LiTiRhGe in F-43m | HSE (remark: doubtful) | effective mass of electrons 0.82 m0
GaAl4As5 in I-4m2 | mTASK (remark: doubtful) | effective mass of electrons 0.27 m0
C14H4Se12 in P2_1 | r2SCAN+D4 | effective mass of electrons 4.19 m0
MgV2O5 in Cmcm, -2.4% uniaxial strain along [001] | GGA-PBEsol | effective mass of electrons 2.41 m0
TeAsI in P2_1/m | HLE16 | effective mass of electrons 0.46 m0
3R-CuGaO2, +1.5% uniaxial strain along [11-20], other dimensions held | AM05 | effective mass of electrons 0.44 m0
Ba4Au2AsP in P2/m | GGA-PBEsol (remark: doubtful) | effective mass of electrons 0.24 m0
Ca3Al3Ge2NbO14 in P321 | r²SCAN (remark: doubtful) | effective mass of electrons 2.59 m0
C10H10Cl4N2Pt in C2/m | LDA | effective mass of electrons 2.73 m0
ordered In0.75Ga0.25P in Amm2, +0.75% biaxial strain in the (001) plane | r²SCAN | effective mass of electrons 0.09 m0
β-WO3 in Pbcn, -3% biaxial strain in the (001) plane | r²SCAN (remark: doubtful) | effective mass of electrons 0.40 m0 [lab value: unstrained WO3 (P21/c): electron mass 0.9 m_e (298 K, approximate value)]
CrO in P4_2/mmc, -0.8% biaxial strain in the (001) plane | TASK | effective mass of electrons 0.99 m0
Mg4SiGe3P2As6 in P1, +1.5% uniaxial strain along [001] | r²SCAN | effective mass of electrons 0.30 m0
ordered CaI1.5Br0.5 in P-3m1 | HSE (remark: doubtful: two programs disagree under PBEsol) | effective mass of electrons 0.30 m0
SrHgGeSe4 in Ama2 | r²SCAN | effective mass of electrons 0.47 m0
SnC2N2Se2 in P-1 | r2SCAN+rVV10 | effective mass of electrons 1.19 m0
BaSr2CaS4 in Cmmm, -1% biaxial strain in the (001) plane | PBEsol+D3 (remark: doubtful) | effective mass of electrons 0.38 m0
C4H10N4O2 in P-1, at 4 GPa | r2SCAN+rVV10 (remark: doubtful) | effective mass of electrons 1.53 m0
NiCdF6 in R-3, +2% uniaxial strain along [0001] | GGA-PBEsol (remark: doubtful) | effective mass of electrons 3.28 m0
KAlBiH in P3m1 | HSE | effective mass of electrons 0.08 m0
CsCdInCl6 in P312 | AM05 | effective mass of electrons 0.70 m0
KCN in R3m | r²SCAN | effective mass of electrons 0.93 m0
ScHfNO2 in I212121, -1% biaxial strain in the (001) plane | r²SCAN | effective mass of electrons 0.62 m0
Ca2ZnGe2O7 in P-421m | r²SCAN | effective mass of electrons 0.41 m0